Computed values

At the r²SCAN level, BaPd3Ni2 [P6/mmm, hexagonal] shows a lowest Γ-point phonon frequency excluding acoustic modes (imaginary reported as negative) of 68.44 cm^-1. At the rev-vdW-DF2 level, Si2Se3 [P-31m, trigonal] shows a lowest Γ-point phonon frequency excluding acoustic modes (imaginary reported as negative) of 60.35 cm^-1, an optical reflectivity at a wavelength of 589 nm of 38.01 %, an optical constant n at 589 nm of 3.986, an imaginary part of the refractive index at 589 nm of 0.928, an optical constant n at 193 nm of 1.763 and an imaginary part of the refractive index at 193 nm of 2.636. At the PET-OMat-S (machine-learned potential) level, Co3CuAl4 [P2/m] shows a lowest Γ-point phonon frequency excluding acoustic modes (imaginary reported as negative) of 101.1 cm^-1. According to vdW-DF2, Sr4Sb2O [I4mm, tetragonal] has a lowest Γ-point phonon frequency excluding acoustic modes (imaginary reported as negative) of 46.90 cm^-1.